Computed values

compound & symmetry & case & method & formation enthalpy [eV/atom] & measured \\
\hline
RbF·2H$_{2}$O & #40 & - & r²SCAN+rVV10 & -1.52 & - \\
Mo$_{3}$NaTe$_{3}$ & #176 & - & r2SCAN meta-GGA & -0.50 & - \\
BePtNb & #189 & - & r2SCAN meta-GGA & -0.61 & - \\
AlTi$_{2}$ & #65 & - & r2SCAN meta-GGA & -0.30 & - \\
CdI2-type VCl$_{2}$ & - & - & r2SCAN meta-GGA & -1.72 & formation enthalpy -452 kJ/mol (298 K) \\
SiHBr$_{3}$ & #173 & - & HSE06+D3 & -0.66 & - \\
Sr3AgNiO5 & Imm2 & - & r2SCAN meta-GGA & -2.06 & - \\
LiBS2O8 & Pc & - & r2SCAN meta-GGA & -1.77 & - \\
Al$_{2}$CsI$_{7}$ & #80 & - & GGA-PBE & -0.89 & - \\
BeB$_{2}$S$_{4}$ & #111 & - & HSEsol & -0.64 & - \\
MnYSi & #129 & - & r²SCAN+rVV10 & -0.69 & - \\
Sn2C8(P2O7) & P-3 & - & r²SCAN+rVV10 & -1.16 & - \\
Re$_{2}$TiLu$_{2}$Si$_{4}$ & #14 & - & GGA-PBE & -0.68 & - \\
PbCdBa & #62 & - & GGA-PBE & -0.49 & - \\
Pr3Mg5Te8 & P3m1 & - & r2SCAN meta-GGA & -1.25 & - \\
Na6Ba10W5O28 & I-4 & - & HSE06 hybrid DFT & -2.50 & - \\
Be$_{2}$CaNaF$_{7}$ & #2 & - & r²SCAN0 & -3.73 & - \\
Tl$_{2}$GeTeO$_{6}$ & #146 & - & r²SCAN+rVV10 & -1.34 & - \\
Pt$_{2}$ZrSc & #225 & - & r2SCAN meta-GGA & -1.14 & - \\
FeMnP$_{4}$ & #18 & - & GGA-PBE & -0.51 & - \\
quartz-type BPO$_{4}$ & #154 & - & GGA-PBE & -2.24 & - \\
Mo$_{2}$MnN$_{3}$ & #194 & - & r2SCAN meta-GGA & -0.56 & - \\
NbP2 & Cmc21 & no spin & r2SCAN meta-GGA & -0.71 & - \\
SrCaB$_{3}$H$_{12}$F & #20 & - & r2SCAN meta-GGA & -0.69 & - \\
CdCs$_{2}$O$_{2}$ & #60 & - & r²SCAN+rVV10 & -1.30 & - \\
CaP & P-62m & - & r2SCAN meta-GGA & -1.28 & - \\
LuYAg$_{2}$Se$_{4}$ & R$\bar{3}$m, No. 166 & - & r²SCAN+rVV10 & -1.36 & - \\
Nb$_{2}$AgLi$_{3}$O$_{4}$ & #166 & - & r2SCAN meta-GGA & -2.09 & - \\
RuCrF$_{6}$ & #148 & - & r²SCAN+U & -2.44 & - \\
RhNa$_{2}$P & #129 & - & r2SCAN meta-GGA & -0.51 & - \\
θ-Al$_{2}$O$_{3}$ & - & - & r²SCAN0 & -3.37 & Al2O3 (α, R-3c): formation enthalpy -1669.8 kJ/mol (298 K) \\
Hf$_{2}$Pa$_{2}$ThP$_{5}$ & #166 & - & r2SCAN meta-GGA & -1.48 & - \\